Computed values

At the binary-encounter-Bethe (BEB) theory on Hartree-Fock orbitals with an ωB97M-V threshold level, gaseous C6H5I (name: iodobenzene) (remark: not checked against measurements) shows an electron-impact ionization rate coefficient (Maxwellian electrons, kT = 2 eV) of 7.5e-16 m³/s, an electron-impact ionization rate coefficient (Maxwellian electrons, kT = 3 eV) of 5.2e-15 m³/s, an electron-impact ionization rate coefficient (Maxwellian electrons, kT = 5 eV) of 2.9e-14 m³/s and an electron-impact ionization rate coefficient (Maxwellian electrons, kT = 10 eV) of 1.3e-13 m³/s.
According to r2SCAN+rVV10//rev-vdW-DF2, H–P bond scission of PH* to H* + P* over the Ni/Si termination of NiSi(111) (remark: the same calculation in rev-vdW-DF2 missed its lab check) has an activation barrier from the adsorbed reactant of 0.26 eV.
According to DFT (PBEsol), polar orthorhombic (Pca21) HfO2 with Zr on 75% of the cation sites, with the dopants filling adjacent cation planes in turn, normal to the polar phase's c axis (stress-free, Zr24Hf8O64 cell) has a mean static permittivity (at fixed strain) of 25.3, a static permittivity along the long axis a (at fixed strain) of 22.0, a static permittivity along b (at fixed strain) of 27.9 and a static permittivity along the polar axis c (at fixed strain) of 25.9.
According to one-shot HSE06 on r2SCAN+rVV10 orbitals and geometries, a slab model of the orthorhombic Pca21 HfO2 (111) surface (free-standing, 8 cation layers) (polar axis c, with 1 × (OH⁻ added on the positive face and H⁺ added on the negative face) per 45 Å² cell) (remark: this method missed its lab check; sensitive to the arrangement of H; the k-mesh can miss a band edge) has an ionisation energy (from the bulk band edge, polarization's positive face) of 7.88 eV and an ionisation energy (from the bulk band edge, polarization's negative face) of 7.17 eV.
At the PBE0-D3(BJ) level, the gas-phase reaction Ti(NHtBu)4 → Ti(NHtBu)3 + NHtBu (remark: not checked against measurements) shows a bond dissociation enthalpy at 298 K of 326.7 kJ/mol and a reaction entropy at 298 K and 1 bar of 207 J/(mol K).
According to RPA@PBEsol//r2SCAN+rVV10, Mo(CO)6 on an a-SiO2 surface with an OH density of 4.1 nm⁻² (coverage 0.69 per nm², intact) (remark: not checked against measurements; one small patch, and a learned potential made the glass; the surface is metastable, as it has a lower form) has an adsorption energy (negative if bound) of -0.58 eV.
According to RPBE//rev-vdW-DF2, the reaction MoO2Cl2* + SiH3* → MoO2Cl* + SiH3Cl* on Si-terminated hexagonal MoSi2(10-11) (remark: this method puts whole depositions too far uphill) has a reaction energy (each species adsorbed separately) of 0.12 eV.
At the r2SCAN+rVV10 level, monolayer α-In2Se3 (in a form with sixfold metals and the middle anion moved along a lattice vector, on its own relaxed lattice) (remark: not checked against measurements) shows an energy relative to the polar form of -14.39 meV per 5-atom cell.